Calculated properties

According to ωB97X-D3(BJ), gaseous Sc(SiH3)Cl2⁺ (doublet, rearranged, cation of: dichloro(silyl)scandium) has a Sc Hirshfeld charge of 0.72 e, a least positive Hirshfeld charge at a single Cl center of -0.20 e, a Hirshfeld charge of the most positive chlorine atom of 0.06 e, a Hirshfeld spin on Sc of 0.91, a minimum stockholder (Hirshfeld) spin population at an individual Cl atom of 0.01 and a highest Hirshfeld spin population among the chlorine atoms of 0.03. At the ωB97X-D3(BJ) level, gaseous ScCl⁺ (doublet, cation of: scandium monochloride) shows a Sc Hirshfeld charge of 1.16 e, a Cl Hirshfeld charge of -0.16 e, a Hirshfeld spin on Sc of 1.00 and a Hirshfeld spin on Cl of 0.00.